Simulation summary

Task: estimate the hybrid DFT (HSE06) result for amorphous indium tin zinc oxide (In:Sn:Zn = 4:1:1 in atomic ratio) with interstitial hydrogen (mean over samples) (remark: a learned potential made the glass; not checked against measurements; the RPA puts such levels lower in energy; some of its traps are shallow in r2SCAN, and may ionise in a larger cell).
Answer: +1/-1 transition level depth below the conduction band edge, from the global-minimum site of each charge state -0.99 eV

Q: What does ωB97M-V/SMD//B3LYP-D4 give for Si-N bond breaking by H2O (aqueous, Si3N4 cluster model SiF₃-N(SiH₃)₂) (no further explicit waters, etchant at 1 mol/L, associative path) (remark: this method missed its lab check)?
A: The electronic energy of the product complex relative to the isolated reactants is -39.0 kJ/mol.

Task: estimate the r²SCAN + one-dimensional multiphonon theory with HSE06 coupling result for interstitial C next to interstitial N in diamond cubic Si (Fd-3m) (net spin 1 μB at charge 0 and 0 μB at charge -1) (remark: other routes probably dominate; such values missed their lab check badly, and real capture can be far faster).
Answer: σ_n(T = 300 K) for direct multiphonon capture of an electron at a defect of charge 0 3.9e-15 cm²

Q: What does HSE06 ΔSCF on r²SCAN geometries give for Cuᵢ–Zr_Hf in baddeleyite-type HfO₂ (charge +1, atom: Zr with 7 O at 2.00 to 2.37 Å and 1 Cu at 2.70 Å, part of the defect) (remark: such values missed their lab check, which had only other elements)?
A: The Zr 3d core-level shift with respect to Zr_Hf in the 0 charge state is 0.17 eV.

Q: What does HSE06-D3(BJ)//r²SCAN+rVV10 give for the reaction ZnEt2 → ZnEt* + Et* (dissociative adsorption) on monolayer h-BN (1.35 nm² cell)?
A: The calculated pre-reaction bandgap of the thin slab with surface states included is 6.08 eV, the ε_HOMO of the starting slab relative to the vacuum level is -7.00 eV, the position of the initial slab's lowest empty electronic state relative to E_vac is -0.93 eV, the calculated HOMO–LUMO gap of the thin slab at the TS (including surface states) is 5.10 eV and the calculated band gap E_g of the thin slab with its surface states in the product-adsorbed configuration is 4.87 eV.

Task: estimate the PBE0-D3(BJ)/SMD//B3LYP-D4 result for acid-mediated (H₃O⁺) hydrolytic scission of the Si–O bond in aqueous SiF₃-OTi(OH)₃ (a molecular model of titanium silicate) (3 further explicit waters, etchant at 1 mol/L, associative path) (remark: this method missed its lab check; includes the metal's uptake of water; the metal may hold too few waters; forms with a further bridge, which can be much lower, were left out).
Answer: Gibbs free energy of association of the separated reactants into the reactant complex at 25 °C 8.1 kJ/mol, ΔG‡(TS1) vs. separated reactants (Si–O formation, 25 °C) 35.7 kJ/mol, Gibbs free energy of the first intermediate (adduct) relative to the separated reactants at 25 °C 25.8 kJ/mol, Gibbs free energy of the second transition state (H transfer) relative to the separated reactants at 25 °C 27.5 kJ/mol, Gibbs free energy change from the separated reactants to the second intermediate, an adduct, at 25 °C 23.2 kJ/mol and ΔG‡ for Si-O bond cleavage via TS3 measured from the separated reactants at 25 °C 50.4 kJ/mol

Q: What does optB88-vdW//rev-vdW-DF2 give for isomerization of the cyclic adsorbate cyclo[C(CH₃)(O)CHCHCHCH]* to ring-opened CH₃C(O)CHCHCHCH* on Pt(111) (remark: the same calculation in rev-vdW-DF2 missed its lab check)?
A: The E_a from the adsorbed reactant is 0.82 eV.

Task: estimate the r²SCAN+rVV10 result for the reaction O-Ni(C5H5)* + HCOOH → O-Ni(O2CH)* + CpH (co-reactant's ligand exchange; following O-H* + NiCp2 → O-Ni(C5H5)* + CpH; the grafted Ni is bonded to one O of the surface) on alpha-cristobalite SiO₂ (101) surface, single silanol coverage 4.9 /nm² (1.63 nm² cell) (remark: not checked against measurements).
Answer: energy of adsorption before reaction, with negative values for bound states -0.93 eV, reaction energy from separated reactants to separated products 0.81 eV, reaction energy for the lowest-energy site found, between separated reactants and separated products 0.07 eV, E_rxn with the gaseous product still adsorbed, relative to the separated reactants -0.71 eV and energy cost of desorbing the gaseous product from the surface 1.51 eV

Task: estimate the HSE06+D3(BJ)//r²SCAN+rVV10 result for the Pd cluster of 4 atoms on β-Si₃N₄(101̄0) carrying 4.5 NH₂/nm² and 4.5 NH/nm² (lowest form found, unreacted with the surface) (remark: the same calculation in r2SCAN+rVV10 missed its lab check; may include a change of the surface itself).
Answer: average adatom–adatom binding energy per atom of the cluster, isolated-adatom reference (positive = attractive) 0.57 eV

Q: What does rev-vdW-DF2 give for the reaction Ta((CH3)3CN)(N(CH3)2)2(NH2)* → Ta((CH3)3CN)(N(CH3)2)2(NH)* + H* on N-terminated ε-TaN(10-11) (remark: this method missed its lab check)?
A: The E_a from the adsorbed reactant is 1.07 eV.

Q: What does r²SCAN+rVV10 give for Cl-substituted m-WO₃(001), initially bare, with 1.8 O per nm² removed and 2 Cl added for each (1.08 nm² cell) (remark: from a provisional projection)?
A: The average W-O back-bond ICOHP before surface modification (bonds that stay intact, surface W that receives 1 added Cl) is -6.62 eV and the mean ICOHP per intact W–O back bond in the modified surface, surface W carrying 1 added Cl is -6.81 eV.

Task: estimate the harmonic transition-state theory on RPBE//rev-vdW-DF2 result for the HfSi(210) surface reaction SiI₃OCH₃* → SiI₂OCH₃* + I* (Si-terminated slab, cell edges b < c < a) (remark: an adsorbate has partly split; it probably has a faster way to split).
Answer: 200 °C forward rate constant, log10(k/s⁻¹) 11.8, 300 °C forward rate constant, log10(k/s⁻¹) 12.0 and 400 °C forward rate constant, log10(k/s⁻¹) 12.0

Task: estimate the r²SCAN on r²SCAN+rVV10 geometries result for intact adsorbed NH3 on uncovered (100) face of copper (coverage 0.99 per nm²).
Answer: post-adsorption work function φ 3.73 eV

Task: estimate the optB86b-vdW on r²SCAN geometries result for Ir diffusion via vacancies in CuAl₂ (No. 140) (starting from Ir on Al's site and a vacancy of Al, whose lowest pair has Ir moved to Cu's site) (remark: the same calculation in r2SCAN missed its lab check; a lower, disordered structure isn't counted).
Answer: extrinsic diffusion activation energy (fixed vacancy concentration) 0.68 eV

Task: estimate the r²SCAN+rVV10 result for rock-salt MgO with 1 Sc and 1 Li on Mg sites in a 16-formula-unit supercell (lowest arrangement found, stress-free, space group I4/mmm, pseudocubic axes a ≤ b ≤ c) (remark: not checked against measurements).
Answer: lattice parameter a 4.200 Å, cell length b 4.200 Å, c lattice parameter 4.209 Å and cell volume per formula unit 18.56 Å3

Task: estimate the optB88-vdW//rev-vdW-DF2 result for the decomposition of SiH₃CH₃* to SiH₂CH₃* + H* over silicon-terminated tetragonal MoSi₂(112) with preadsorbed bromine (6.5 atoms/nm²) (1.24 nm² cell) (remark: the same calculation in rev-vdW-DF2 missed its lab check on clean surfaces' barriers; the surface itself rearranges; the layer rearranges into a higher form than its reference, and a lower one may exist; the layer has a lower arrangement that the search missed).
Answer: reverse activation barrier from the separately adsorbed products 1.24 eV